Simulation summary

Compound, Symmetry, System, Functional, Result
cesium gold bromide (Cs2AuBr), R3m, -, DFT-r2SCAN, frequency of the lowest Γ-point optical mode (negative values denote imaginary frequencies) 42.40 1/cm
silver titanium telluride (Ag4TiTe4), I-42m, -, DFT-r2SCAN, frequency of the lowest Γ-point optical mode (negative values denote imaginary frequencies) 30.90 1/cm
Si5GeSn4, R3m, at 2 GPa, DFT-r2SCAN, frequency of the lowest Γ-point optical mode (negative values denote imaginary frequencies) 39.82 1/cm
magnesium carbide (MgC2), P42/mnm, +0.5% (001) biaxial strain, DFT-PBEsol, frequency of the lowest Γ-point optical mode (negative values denote imaginary frequencies) -100.7 1/cm; average electronic part of the relative permittivity 4.247; polarization-averaged long-wavelength refractive index 2.061; extraordinary minus ordinary refractive index -0.172
strontium magnesium gold silicide (SrMgAu2Si2), P-3m1, -, DFT-HSE06, frequency of the lowest Γ-point optical mode (negative values denote imaginary frequencies) 59.55 1/cm
SrSeS, Cmcm, -, rev-vdW-DF2, frequency of the lowest Γ-point optical mode (negative values denote imaginary frequencies) -28.64 1/cm
ScGaAl2N4, Cmmm, -, DFT-PBEsol, frequency of the lowest Γ-point optical mode (negative values denote imaginary frequencies) 176.2 1/cm; average electronic part of the relative permittivity 7.077; polarization-averaged long-wavelength refractive index 2.660
Na2MgTiSe4, I-4, at 1 GPa, DFT-r2SCAN, frequency of the lowest Γ-point optical mode (negative values denote imaginary frequencies) 49.61 1/cm
FePt2Ni intermetallic, P4/mmm, -, optPBE-vdW, frequency of the lowest Γ-point optical mode (negative values denote imaginary frequencies) 92.76 1/cm
zinc hafnium oxide (Zn2HfO4), C2/m, -, MACE-MPA-0+D3(BJ) (machine-learned potential), frequency of the lowest Γ-point optical mode (negative values denote imaginary frequencies) 85.32 1/cm
YAlO3, Imma, -, PET-OMAD-S (machine-learned potential), frequency of the lowest Γ-point optical mode (negative values denote imaginary frequencies) 119.0 1/cm
gamma-SrRh2As2, -, +2.4% uniaxial strain parallel to [001], CHGNet 0.3.0 (machine-learned potential), frequency of the lowest Γ-point optical mode (negative values denote imaginary frequencies) 58.48 1/cm